First-principles data

Calculations on orthorhombic Cu4Ho3Ge4 (space group #71) with r2SCAN meta-GGA yield a ρ of 9.14 g/cm3, a decomposition energy ΔEd (compound minus competing phases) of -30 meV per atom and a D(EF) of 0.19 per eV per atom.
Calculations on a (112)-oriented orthorhombic ordered In2Se0.5S2.5 surface (space group #74) with r2SCAN meta-GGA yield a surface energy σ of 0.4 J/m².
Calculations on a (112)-oriented orthorhombic nickel(II) selenate surface (space group #63) with r2SCAN+U yield a surface energy σ of 0.6 J/m².
Calculations on orthorhombic bismuth metasilicate (space group #36) with G0W0 with spin-orbit coupling yield a calculated electronic band gap of 4.2 eV.
Calculations on hexagonal FeScGe (space group #189) with r2SCAN meta-GGA yield a formation enthalpy of -0.6 eV/atom.
With r2SCAN meta-GGA, we obtain for Ba2Ni3N2 (space group Aea2) an atomic volume of 19 A^3/atom.
Calculations on orthorhombic ordered TiGe0.25Si1.75 (space group #24) with r2SCAN meta-GGA yield a net magnetization of 0.0 Bohr magnetons per atom.
With r2SCAN+rVV10, harmonic, we obtain for orthorhombic Sc2KF7 (space group #65) a lowest Γ-point optical phonon frequency (r2SCAN, negative if imaginary) of 86 cm^-1, a r2SCAN wavenumber of the highest optical mode at Γ excluding the non-analytical term of 555 cm^-1, a minimum r2SCAN phonon frequency at cell-doubling zone-boundary points (negative if imaginary) of -54 cm^-1, a r2SCAN most negative phonon frequency (0 if no imaginary modes) of -54 cm^-1 and a max. phonon freq. (r2SCAN) of 663 cm^-1.
Calculations on Ag3BiTe3 (space group R-3) with a photovoltaic cell's simulation (drift-diffusion, with HSE06's gap and AMSET on r2SCAN's bands) yield a light-to-electricity conversion efficiency under the lamp of 0 %.
With r2SCAN meta-GGA, we obtain for a (110)-oriented Ti2Ni-type RhHf2 surface a surface energy σ of 2.0 J/m².
Calculations on rhombohedral MnCaSe2 (space group #166) with r2SCAN meta-GGA yield a compression modulus of 61 GPa.
With r2SCAN meta-GGA, we obtain for a (101)-oriented tetragonal AuFe3 surface (space group #123) a surface energy σ of 1.8 J/m².